1. dried a-SiO₂ with strained, exposed Si atoms and 1.4 free OH groups per nm², C atom (bonded to 2 H and 2 C; C-C 1.52 to 1.53 Å) of intact adsorbed BuOH, adsorption density 0.69 nm⁻²: r2SCAN ΔSCF on r2SCAN+rVV10 geometries (remark: its lab check passed, but had no case like this; one small patch, and a learned potential made the glass; the surface is metastable, as it has a lower form) binding energy E_b of the carbon 1s level with respect to the vacuum level of the surface without adsorbates (calibrated to one measured line) 290.77 eV
2. clean Ru(0001), C atom (in C2H6Al; bonded to 3 H and Al) of the adsorbed product of the step AlMe3 → AlMe2* + Me*, adsorption density 0.99 nm⁻²: RPBE ΔSCF on r2SCAN+rVV10 geometries (remark: its lab check passed, but had no case like this; the product may have lower forms) C 1s binding energy (referenced to the Fermi level, calibrated to one measured line) 283.47 eV